crystal & space group & system & theory & remark & result \\
\hline
Sb₂TaZr₅ & C2/c & neutral antisite Ta on the Zr sublattice (6-fold site), 32-atom supercell, elemental reference states & HSE06 hybrid DFT & doubtful: it includes the strain energy of another functional's geometry & E_form 1.01 eV \\
H4MnS2Cl2 & C2/m & - & r²SCAN+D3(BJ) & - & net spin moment 0.56 μB/atom \\